Calculated properties

non-crystalline Si0.91Ca0.09OxNy (N/(N+O) = 0.12) by r2SCAN+rVV10 (remark: a learned potential made the glass; the cells have voids; this method failed its lab check; its conductivities tend to be low) -> κ_AF at 300 K 0.914 W/m-K, thermal diffusivity coefficient at 300 K 0.512 mm²/s
non-crystalline Si0.63C0.28N0.09 (mass density 2.342 g cm⁻³) by r2SCAN with HSE06's shift (remark: a learned potential made the glass; this method failed a lab check: refractive index) -> refractive index at a wavelength of 633 nm 3.313
non-crystalline S7Sb11Se82 by r2SCAN+rVV10 (remark: a learned potential made the glass; this method failed its lab check; its conductivities tend to be low) -> AF thermal conductivity at 100 K 0.123 W/m-K, AF thermal conductivity at 150 K 0.128 W/m-K, AF thermal conductivity at 200 K 0.130 W/m-K, AF thermal conductivity at 250 K 0.131 W/m-K, AF thermal conductivity at 400 K 0.132 W/m-K, AF thermal conductivity at 500 K 0.133 W/m-K
amorphous AlN, Yb on Al's site, mean over sites by hybrid DFT (HSE06) (remark: this method missed its lab check in oxides; a learned potential made the glass) -> ε_vert(-1→0) − E_VBM 2.15 eV, vertical charge transition level below the CBM, charge -1 to 0 1.37 eV